DFT results

| compound | case | functional | remark | core-level N 1s binding energy (from the vacuum level of the adsorbate-free surface, calibrated to one measured line) [eV] |
|---|---|---|---|---|
| hydroxyl-covered monoclinic HfO₂(001) with a bridging OH density of 7.6 × 10¹⁴ cm⁻² | N atom (in C8H25N4Sn; bonded to H, 2 C and Sn; donating an H bond to O) of reacted Sn(NMe2)4 (turned into C8H25N4Sn (with H from the slab, on Hf and O)), at a coverage of 0.95/nm² | r2SCAN ΔSCF on r2SCAN+rVV10 geometries | its lab check passed, but had no case like this; other products may be lower | 404.91 |